{"compound": "bare m-ZrO2(-111) surface", "system": "I atom (bonded to Hf, and to 2 Zr of the surface) of intact adsorbed HfI4, coverage 0.75 per nm²", "method": "r2SCAN+rVV10", "bond length I-Hf [Å]": 3.01, "shortest bond length I-Zr (to the surface) [Å]": 3.24, "longest bond length I-Zr (to the surface) [Å]": 3.35, "height above the adsorbate-free surface's top heavy atom [Å]": 1.6}